- ordered W0.5Mo0.5Ge0.5Si1.5 (Pm, monoclinic), -1% equibiaxial strain in (001): DFT (PBEsol) first-shell W bond distance (max.) 2.734 angstrom, strain perpendicular to the (001) plane 0.432 %
- ordered Sc0.2In0.4Al0.4N (C2/m, monoclinic): DFT (PBE) theoretical electronic band gap 1.77 eV